Calculated properties

- InGaZnO₄ (space group P2/m, no. 10), (Mg_Zn + V_Zn) complex, chemically ordered alloy: r²SCAN (remark: the host may rearrange around Mg_Zn–v_Zn(0)) metastable acceptor ionization energy (-/0) 0.07 eV
- 4H-SiC, Sr_C center, Wyckoff position 2a (0, 0, 0.19): r²SCAN with HSE06 band edges (remark: further charges may be stable) E(3+/4+) - E_VBM 0.61 eV, E_CBM - E(3+/4+) 2.54 eV, E(2+/3+) - E_VBM 1.64 eV, E_CBM - E(2+/3+) 1.50 eV, E(+/2+) - E_VBM 2.02 eV, E_CBM - E(+/2+) 1.12 eV
- ZnGe₀.₂₅Si₀.₇₅As₂ (space group I-42d, no. 122), random-alloy phase: r²SCAN volume per atom 22 A^3/atom
- YVS₄ (space group P-1, no. 2): r²SCAN+rVV10 volume per atom 24 A^3/atom
- Ag₂GaAlSe₄ (space group I-4, no. 82), V_Se center: HSE06 E(0/2+) - E_VBM 0.68 eV, E_CBM - E(0/2+) 1.20 eV, acceptor ionization energy (-/0) 1.57 eV, E_CBM - E(-/0) 0.31 eV
- D022 TaAl3 (space group I4/mmm), (101) surface, ending in half a plane of Al over Al and Ta: r²SCAN work function φ 4.4 eV; vs measured: TaAl3 (phase not stated): work function 3 eV (1500 K, approximate)
- ordered W₀.₅Mo₀.₅S₂ (space group Cmm2, no. 35), Ni_W center: r²SCAN+rVV10 with HSE06 band edges zero-phonon line energy E_ZPL for capture of an electron by the defect with charge 0 0.99 eV, lattice relaxation energy for electron capture by the 0 charge state 0.06 eV, luminescence peak if a centre of charge 0 captures an electron radiatively 0.93 eV, emission FWHM at room temperature for electron capture in charge state 0 0.13 eV
- orthorhombic-I ZrO₂(112) (space group Pbca, no. 61), terminated by O over 2 O, from the bulk band edges: r²SCAN IP 7.1 eV
- Ba₄Zr₃S₁₀(100) (space group I4/mmm, no. 139), terminated by Ba₄Zr₃S₁₀ over Ba₄Zr₃S₁₀: r²SCAN+rVV10 surface energy 0.7 J/m²
- beta-BeO(110), terminated by a half-occupied layer of Be₂O₂ over Be: r²SCAN energy of occupied surface states above the valence band maximum 0.29 eV, depth of empty surface states below the conduction band minimum 1.54 eV, mean of the two principal surface stresses (tension positive) -0.7 N/m
- BaTiF₆ (space group R-3m, no. 166), V_F center, at the allowed chemical potentials that minimize its formation energy: r²SCAN with HSE06 band edges energy of formation for net charge +1 with the electron chemical potential at the VBM -4.63 eV, energy of formation for net charge 0 with the electron chemical potential at the VBM 0.98 eV
- wurtz-stannite Cu₂MgSiSe₄, neutral V_Mg center, Mg-rich regime: r²SCAN formation energy before geometry optimization 3.26 eV, variation of the total magnetic moment 0.0 μB